DFT results

1. gas-phase ligand exchange Cu(iPr-amd) + BH3 → CuH + BH2N(C(CH3)(NCH(CH3)2))(CH(CH3)2), iPr-amd: N,N'-diisopropylacetamidinate: ωB97X-D3(BJ) d(Cu–H) of the new bond in the first product 1.49 Å, MBO of the newly formed Cu–H bond in product 1 1.02, Hirshfeld stockholder charge on the first product's copper atom 0.20 e, length of the newly formed B–N bond in the second product 1.60 Å, Mayer's bond order for the new boron-nitrogen bond in the second-listed product 1.62, B Hirshfeld charge (product 2) 0.02 e
2. vapor-phase ligand metathesis of CuI with Si2H6 giving CuH and SiH3SiH2I: ωB97X-D3(BJ) d(Cu–H) of the new bond in the first product 1.49 Å, MBO of the newly formed Cu–H bond in product 1 1.02, Hirshfeld stockholder charge on the first product's copper atom 0.20 e, length of the newly formed Si–I bond in the second product 2.43 Å, Mayer's bond order for the new silicon-iodine bond in the second-listed product 1.12, partial atomic charge (Hirshfeld) of the reaction-center Si in product 2 0.19 e
3. gaseous CuHF⁻, singlet, anion of: fluorohydridocopper: ωB97X-D3(BJ) distance between Cu and H 1.519 Å, distance between Cu and F 1.855 Å, angle between the Cu–F and Cu–H bonds 180 °
4. the gas-phase ligand exchange CuCl + BH3 → CuH + BH2Cl: ωB97X-D3(BJ) d(Cu–H) of the new bond in the first product 1.49 Å, MBO of the newly formed Cu–H bond in product 1 1.02, Hirshfeld stockholder charge on the first product's copper atom 0.20 e
5. the gas-phase ligand exchange Cu(Me-amd) + AlH3 → CuH + AlH2(Me-amd), Me-amd: N,N'-dimethylacetamidinate: ωB97X-D3(BJ) d(Cu–H) of the new bond in the first product 1.49 Å, MBO of the newly formed Cu–H bond in product 1 1.02, Hirshfeld stockholder charge on the first product's copper atom 0.20 e, length of the newly formed Al–N bond in the second product 1.93 Å, Mayer's bond order for the new aluminum-nitrogen bond in the second-listed product 1.31, Al Hirshfeld charge (product 2) 0.39 e
6. gaseous CuH(hfac)⁻, singlet, anion of: (hexafluoroacetylacetonato)hydridocopper: ωB97X-D3(BJ) distance from central Cu to ligand H 1.524 Å, center-to-ligand d_min(Cu–O) 1.989 Å, maximum centre-to-ligand Cu–O distance 2.494 Å, min ∠H-Cu-O 117 °, ∠(H–Cu–O)_max 162 °, ∠O–Cu–O 80 °